First-principles data

DFT-PBEsol gives P substituting for C (next to 6 Ti) in Ti3NbC2N2 (R3m) (1 in 8) a substitution energy of 1.2 eV. r2SCAN+D3(BJ) predicts that Sb on the As site (Sb_As) (site 3 of 3) in ScAs3S6 (P21/m, No. 11) (1 out of 12) has a substitution energy of -0.5 eV. DFT (LDA) gives Al substituting for Ga in GaSBr (Pmn21) (1 in 8) (remark: doubtful: it includes the strain energy of another functional's geometry) a substitution energy of -1.0 eV. AM05 gives Ga on the Si site (Ga_Si) (10-fold site) in Co2AuSi4 (R-3m, No. 166) (1 out of 16) (remark: doubtful: it includes the strain energy of another functional's geometry) a substitution energy of 0.9 eV. DFT (r2SCAN) predicts that Lu substituting for In in chalcopyrite CuInS2 (I-42d) (1 in 8) has a substitution energy of -2.8 eV. MACE-MPA-0 (machine-learned potential) predicts that Fe substituting for Ru in Sc2RuAgC (P4/mmm) (1 in 6) has a substitution energy of 0.1 eV. PET-OMAD-S (machine-learned potential) gives Zr substituting for La in LaNi4Si (Cmmm) (1 in 6) a substitution energy of -0.5 eV. hybrid DFT (HSE06) gives Se on the Sb site (Se_Sb) in B5P2AsSb2 (C2, No. 5) (1 out of 8) a substitution energy of 1.1 eV. SevenNet-l3i5 (machine-learned potential) predicts that Gd on the In site (Gd_In) in zinc blende indium(III) antimonide (F-43m, No. 216) (1 out of 16) has a substitution energy of -0.4 eV. DFT (LDA) predicts that Pb on the Sb site (Pb_Sb) in SnSbAs2 (R3m, No. 160) (1 out of 7) (remark: doubtful: it includes the strain energy of another functional's geometry) has a substitution energy of -0.1 eV. hybrid DFT (HSE06) predicts that Mn on the Mg site (Mn_Mg) (10-fold site) in Mg4AuSn (R-3m, No. 166) (1 out of 16) has a substitution energy of 0.5 eV. hybrid DFT (HSE06) predicts that W substituting for Ta in K3TaSe2Po2 (Fmm2) (1 in 4) (remark: doubtful: it includes the strain energy of another functional's geometry) has a substitution energy of 2.4 eV.